Computed values

half-Heusler ZrPdGe, Hf_Zr, 1-in-8 replacement by MACE-MPA-0+D3(BJ) (machine-learned potential) → substitution energy 0.14 eV
barium magnesium tetrafluoride in Cmcm, no. 63, Au_Mg, 1-in-4 replacement by MS-B86bl (remark: doubtful: it includes the strain energy of another functional's geometry) → substitution energy 8.87 eV
indium telluride In₃Te₄ in R3̄m, no. 166, Sn_In (site 1 of 2), 1-in-12 replacement by r2SCAN (remark: doubtful: it includes the strain energy of another functional's geometry) → substitution energy 0.36 eV
tantalum molybdenum nitride TaMoN in P4/nmm, no. 129, Mn_Ta, 1-in-8 replacement by r2SCAN+rVV10 → substitution energy 1.54 eV
ordered W₀.₇₅Mo₀.₂₅Se₀.₇₅Te₁.₂₅ in P3m1, no. 156, substitutional vanadium impurity at the W site (next to 6 Se), 1-in-9 replacement by r2SCAN (remark: doubtful: it includes the strain energy of another functional's geometry) → substitution energy -0.55 eV
tin zinc oxide Sn₇ZnO₈ in Amm2, no. 38, Al_Sn (site 2 of 5), 1-in-14 replacement by rVV10 → substitution energy -1.43 eV
InAl₄BAs₆ in P3m1, no. 156, Zn_In, 1-in-4 replacement by TM (remark: doubtful: it includes the strain energy of another functional's geometry) → substitution energy -0.18 eV
scandium cobalt gallium germanide Sc₃CoGa₃Ge₂ in P31m, no. 157, Cu_Ge, 1-in-6 replacement by revTPSS (remark: doubtful: it includes the strain energy of another functional's geometry) → substitution energy 0.79 eV
LuAuAl intermetallic in P31m, no. 157, Y_Lu, 1-in-9 replacement by PET-OMAD-S (machine-learned potential) → substitution energy -0.14 eV
SiS2 in P21/c, Cr substituting for Si, 1 in 12 by HSE06+D3(BJ) (remark: doubtful: it includes the strain energy of another functional's geometry) → substitution energy 1.29 eV
indium bismuth selenide In₂Bi₂Se₅ in P3̄m1, no. 164, Ga_In, 1-in-14 replacement by PBEsol+D3 (remark: doubtful: it includes the strain energy of another functional's geometry) → substitution energy 0.26 eV
stannic selenide, P_Se in a sheet, 1-in-24 replacement by PBEsol → substitution energy 1.94 eV
rhombohedral diarsenic tritelluride, Si_As, 1-in-14 replacement by mBEEF (remark: doubtful: it includes the strain energy of another functional's geometry) → substitution energy 0.54 eV
AgGeTaO5 in C2/c, Na substituting for Ag, 1 in 4 by PBEsol → substitution energy -3.61 eV
molybdic anhydride-II in P2₁/m, no. 11, P_Mo, 1-in-8 replacement by r2SCAN+rVV10 → substitution energy 3.10 eV
Ca₂PdAl₃ intermetallic in P6₃/mmc, no. 194, Sr_Ca, 1-in-12 replacement by LDA (remark: doubtful: it includes the strain energy of another functional's geometry) → substitution energy 0.50 eV
CaPd₄Ga₆ intermetallic in P6̄m2, no. 187, Au_Pd (9-fold site), 1-in-12 replacement by r2SCAN+rVV10 → substitution energy 0.74 eV
Sr6NbO8 in I4/mmm, N substituting for O (6-fold site), 1 in 16 by r2SCAN → substitution energy 3.20 eV
enargite Cu₃AsS₄, Se_As, 1-in-4 replacement by HSE06 → substitution energy 2.41 eV
ordered In₀.₆₂₅Ga₀.₃₇₅Te₀.₁₂₅Se₀.₈₇₅ in P3m1, no. 156, Hg_In (site 5 of 5), 1-in-15 replacement by vdW-DF3-opt2 (remark: doubtful: it includes the strain energy of another functional's geometry) → substitution energy 1.15 eV
calcium platinum palladium boride CaPt₃PdB in P6/mmm, no. 191, Cu_Pd, 1-in-6 replacement by r2SCAN+SOC → substitution energy 0.12 eV
CaAu₂In intermetallic in Fm3̄m, no. 225, Ga_Au, 1-in-16 replacement by HSE06 (remark: doubtful) → substitution energy 0.65 eV
lanthanum ruthenium silicide LaRuSi₂ in P2₁/m, no. 11, Au_Ru, 1-in-8 replacement by r2SCAN+SOC (remark: doubtful: it includes the strain energy of another functional's geometry) → substitution energy 0.92 eV
TaW₂Mo₃ intermetallic in P4/mmm, no. 123, Ti_Ta, 1-in-4 replacement by r2SCAN+SOC (remark: doubtful: it includes the strain energy of another functional's geometry) → substitution energy -0.05 eV
scandium orthovanadate in Cmcm, no. 63, Ti_V, 1-in-6 replacement by HSE06 → substitution energy 1.72 eV
V2GaC in P63/mmc, F substituting for C, 1 in 8 by HSE06 → substitution energy 0.95 eV
Ag3NO3Se in R3c, Sb substituting for Ag, 1 in 12 by r2SCAN → substitution energy 0.87 eV
MgRh4Zn2In in P4/mmm, Al substituting for Mg, 1 in 4 by PBEsol → substitution energy -1.67 eV
Zr2V3Ir in R-3m, Mo substituting for V, 1 in 12 by TM (remark: doubtful: it includes the strain energy of another functional's geometry) → substitution energy 0.19 eV
La₃TiBi₅ intermetallic in P6₃/mcm, no. 193, K_La, 1-in-12 replacement by PET-MAD-S 1.6 (machine-learned potential) → substitution energy 1.88 eV
β-trigermanium tetranitride, Be_Ge, 1-in-18 replacement by r2SCAN+rVV10 (remark: doubtful: it includes the strain energy of another functional's geometry) → substitution energy 1.42 eV
BaMg2SbBi in P3m1, Sn substituting for Sb, 1 in 9 by r2SCAN+SOC (remark: doubtful) → substitution energy 1.51 eV